Q: What does optB88-vdW give for gold dioxide in #166 (remark: without LO-TO splitting)?
A: The ω_max(Γ) is 432 cm⁻¹.

Q: What does PBEsol give for intermetallic Fe2Pt3Ni3 in #99 (-2% biaxial strain in the (001) plane)?
A: The volume per atom is 12 Å3/atom.

Task: estimate the PBEsol+U result for zinc-blende cadmium sulfide.
Answer: calculated minimum direct energy gap 0.997 eV
In the lab, it shows a band gap of 2.41 eV (cubic).

Q: What does PBEsol give for NaAgTa2O6 (sodium silver tantalum oxide) in #146?
A: The volume per atom is 12 Å3/atom.

Q: What does PBEsol give for Mg2SSe in #166?
A: The mass density is 3.527 g/cm3, the mean nearest-neighbour distance is 2.641 angstrom, the lattice parameter a is 3.759 angstrom, the unit-cell edge length c is 18.42 angstrom and the average of the 6 shortest interatomic distances from the Mg site is 2.659 angstrom.

Q: What does r2SCAN+rVV10 give for PtN6H12O4 in #12 (remark: doubtful: the cells may be in different spin or electronic states, so their differences needn't come from the stated change)?
A: The average of the 6 shortest interatomic distances from the Pt site is 2.033 angstrom.

Q: What does HSE06@PBE give for InGaAl4N6 (indium gallium aluminum nitride) in #8 (-1.6% biaxial strain in the (100) plane)?
A: The calculated energy gap is 3.7 eV.

Q: What does r2SCAN give for intermetallic LaIr3 in #166 (at 8 GPa)?
A: The volume per atom is 18 Å3/atom.

Task: estimate the HSE06@PBE result for W2S3Te in P3m1.
Answer: calculated minimum direct energy gap 1.394 eV

Task: estimate the PBEsol result for AgLiNb2O6 (silver lithium niobium oxide) in #146.
Answer: mass density 5.762 g/cm3, mean nearest-neighbour distance 1.959 angstrom, lattice parameter a 5.338 angstrom, unit-cell edge length c 13.89 angstrom and average of the 6 shortest interatomic distances from the Ag site 2.496 angstrom

Q: What does PBEsol give for magnesium oxide in #166 (+1% biaxial strain in the (0001) plane)?
A: The electron effective mass m* is 0.39 m_e.

Task: estimate the PBEsol result for SrPbZr2O6 (strontium lead zirconium oxide) in #38 (on the lattice of CaPbZr2O6).
Answer: mean nearest-neighbour distance 2.126 angstrom and average of the 8 shortest interatomic distances from the Sr site 2.693 angstrom